B3LYP run on Pt7RhO15F (Pm) finished: calculated bandgap = 1.31 eV
HSE06 run on monoclinic Ag₆Ge₂SiS₉ (Cc) finished: calculated bandgap = 2.21 eV
r²SCAN+rVV10 run on Cd3TeSeS (P3m1) finished: calculated bandgap = 0.40 eV
DD-RSH-CAM with spin-orbit coupling run on scheelite-type barium tungstate finished: calculated bandgap = 8.22 eV